compound  symmetry  case  theory  ΔH_f [eV per atom]
Re₂AgB₃  P3̄m1, #164  spin-unpolarized  r2SCAN+rVV10  -0.3